DFT results

Task: estimate the SevenNet-l3i5+D3(BJ) (machine-learned potential) result for triclinic Zn4SnGeSi2N8 (No. 1) (-1% uniaxial strain along [100]).
Answer: ΔE vs. the undeformed cell 1.021 meV per atom and longitudinal stress in uniaxial tension (+) or compression (−) -2.852 GPa